DFT-r2SCAN run on Ag2Hf2ScY (P-1) finished: average distance from Y to its 12 nearest neighbors = 3.184 Å
SCAN run on Al2ZnZr (P4/mmm) finished: average volume per atom = 16.5 A^3/atom
r²SCAN+rVV10 run on Sn2Sb2Te5 (P-3m1) finished: ΔEf = -0.20 eV atom⁻¹
rev-vdW-DF2 run on PdNiLaAs2 (I-4m2), +1.5% biaxial strain in the (110) plane finished: average volume per atom = 19.1 A^3/atom